YGaInN3 in Cc, no. 9; HSE06@PBE; computed bandgap energy 2.62 eV
zinc-blende AlP in F-43m, no. 216, (110) facet, 5.8-Å-thick slab; DFT-HSE06; computed bandgap energy 1.05 eV; vs observed: bulk AlP (adamantine, F-43m): band gap 2.41 eV (300 K)